{"formula": "K4O4Te", "sg": "P-1", "xc": "r²SCAN", "calculated band gap [eV]": 2.3}
{"formula": "B2MoTi", "sg": "Amm2", "case": "(001) surface", "xc": "the study of adsorption in BEEF-vdW (on RPBE's structures)", "spread of the adsorption energy of H over BEEF-vdW's ensemble [eV]": 0.09, "spread of the adsorption energy of Cl over BEEF-vdW's ensemble [eV]": 0.18, "spread of the adsorption energy of H less that of Cl over BEEF-vdW's ensemble [eV]": 0.12}
{"formula": "CsErO8W2", "sg": "C2/c", "xc": "r²SCAN", "remark": "4f moments left out", "magnetic moment [μB/atom]": 0.0}
{"formula": "Al16Ru7Zr6", "sg": "Fm-3m", "xc": "r2SCAN+rVV10", "magnetic moment [μB/atom]": 0.0}
{"formula": "K2PbBi2", "sg": "C2/m", "xc": "r2SCAN+rVV10", "energy of the cheapest swap of two unlike atoms [eV]": 0.18}
{"formula": "O11Sr4Zr4", "sg": "Pm", "xc": "HSE", "calculated least direct gap [eV]": 0.83}
{"formula": "In2NZr3", "sg": "P4_132", "case": "(210) surface", "xc": "r²SCAN", "work function [eV]": 3.7}
{"formula": "Hf5Ir3", "sg": "P6122", "case": "(10-10) surface", "xc": "r²SCAN", "surface energy [J/m2]": 2.1}
{"formula": "HfIr2Mg", "sg": "Fm-3m", "case": "(110) surface", "xc": "r²SCAN", "surface energy [J/m2]": 2.3}
{"formula": "Co8LaSi5", "sg": "Cm", "case": "nonmagnetic calculation", "xc": "r²SCAN", "calculated band gap [eV]": 0.0}
{"formula": "Ga16Te8Se31S", "sg": "Cm", "case": "(001) surface", "xc": "r²SCAN", "surface energy [J/m2]": 0.2}
{"formula": "AgGaMg2Se4", "sg": "Pmn2_1", "xc": "HSE", "volume [Å³/atom]": 26}
{"formula": "triclinic perovskite BiNiO3", "xc": "r2SCAN+U+rVV10", "formation energy [eV/atom]": -1.2}
{"formula": "NaTl-type CdLi", "sg": "Fd-3m", "case": "(110) surface", "xc": "r²SCAN", "surface energy [J/m2]": 0.8}
{"formula": "BaZn", "sg": "Pm-3m", "case": "(110) surface", "xc": "RPBE", "remark": "on (110), next to Ba and Zn", "barrier to splitting gaseous N2 in RPBE [eV]": 0.96, "energy of N2's fragments side by side in RPBE [eV]": -0.68, "transition-state energy for splitting N2 in RPBE [eV]": 0.964}
{"formula": "Ag2KPS4", "sg": "I-42m", "case": "V_{Ag} (q = 0), Ag-rich growth conditions", "xc": "r²SCAN", "formation energy [eV]": 0.4}
{"formula": "Cs12Hg11Sb12Se36Sr", "sg": "Cm", "case": "(11-1) surface", "xc": "r²SCAN", "surface energy [J/m2]": 0.1}
{"formula": "ScGa", "sg": "Pm-3m", "xc": "r²SCAN", "density [g/cm³]": 5.11, "energy above competing phases [meV/atom]": 52, "cohesive energy [eV/atom]": 4.07, "states at Fermi level [per eV per atom]": 0.39}
{"formula": "tetragonal MgO6Sr2Te", "xc": "HSE", "calculated band gap [eV]": 4.6}
{"formula": "CsF6Nb", "sg": "R-3", "xc": "r²SCAN", "density [g/cm³]": 3.89, "cohesive energy [eV/atom]": 4.98}
{"formula": "Ca3MgTe4", "sg": "P4/mmm", "xc": "DD-RSH-CAM with spin-orbit coupling", "calculated band gap [eV]": 2.1}
{"formula": "IrNdZr", "sg": "Pnma", "case": "(101) surface", "xc": "r²SCAN", "remark": "perhaps lowered by a distortion", "surface energy [J/m2]": 1.2}
{"formula": "GeTe4Y5", "sg": "I4/m", "xc": "r2SCAN+rVV10", "shear modulus [GPa]": 37, "Young's modulus [GPa]": 93}
{"formula": "Ga3InO6", "sg": "P-1", "xc": "HSE", "electronic permittivity": 3.63, "lowest optical vibration at Γ [cm⁻¹]": 86, "highest vibration at Γ, with the longitudinal shift [cm⁻¹]": 789}
{"formula": "K2Pt3Se6Sn", "sg": "P-3m1", "xc": "r2SCAN+rVV10", "volume [Å³/atom]": 26}
{"formula": "KLiO5Si2", "sg": "P2_1", "xc": "DD-r2SCANH", "calculated band gap [eV]": 9.2}
{"formula": "Al4Co5Mn", "sg": "P4/mmm", "case": "(110) surface, slab: large", "xc": "learned potential, on a structure that it relaxed and DFT didn't", "adsorption energy of F by a learned potential, on a structure that it relaxed and DFT didn't [eV]": -0.874}
{"formula": "Sc3Si", "sg": "P4_2/n", "xc": "r²SCAN", "density [g/cm³]": 3.14, "energy above competing phases [meV/atom]": 36, "cohesive energy [eV/atom]": 4.69, "states at Fermi level [per eV per atom]": 0.94}
{"formula": "Ba3Sn2O7", "sg": "I4/mmm", "xc": "r2SCAN, without spin-orbit coupling, averaged at 300 K, over all directions", "mean hole mass [mₑ]": 3.53}
{"formula": "Ni2Pd", "sg": "I4_1/amd", "xc": "r²SCAN", "density [g/cm³]": 10.19, "energy above competing phases [meV/atom]": 43, "cohesive energy [eV/atom]": 4.44, "states at Fermi level [per eV per atom]": 1.18}
{"formula": "Y5Ga2Sb2", "sg": "Cmce", "case": "(100) surface", "xc": "r²SCAN", "work function [eV]": 4.2}
{"formula": "AsBa3P2", "sg": "P-62m", "xc": "G0W0 from r2SCAN", "calculated excess of the least direct gap over the band gap by G0W0, before the exciton [eV]": 0.05}